DFT results

1. single-silanol-terminated (101) surface of α-cristobalite SiO2 with a hydroxyl density of 4.9 nm⁻², etch step (*CH2)SiF(CH3)2 + HF(g) + NH3(g) → *CH3 + NH3(g) + SiF2(CH3)2(g) (HF breaking the last Si-C back bond, with NH3 as the proton's relay), 1.63 nm² surface cell: HSE06-D3(BJ)//r2SCAN+rVV10 with a ωB97M-V cluster correction (remark: not checked against measurements; a proton is already shared or passed in the adsorbed state) coadsorption energy E_coads of both reactant molecules (negative = bound) -1.42 eV
2. H-terminated Ge(111) (one H per surface Ge atom), etch step (*Ge)2GeF2 + HF(g) + H2O(g) → (*Ge)GeF3 + *GeH + H2O(g) (HF breaking the Ge-Ge back bond, with H2O as the proton's relay; once the site has reacted with 1 HF), 1.25 nm² surface cell: r2SCAN+rVV10 (remark: not checked against measurements) coadsorption energy E_coads of both reactant molecules (negative = bound) -1.00 eV, ΔE_rxn with reactants and products at infinite separation -0.10 eV, energy of the adsorbed products relative to the separated reactants -0.36 eV, energy required to desorb the volatile reaction product 0.27 eV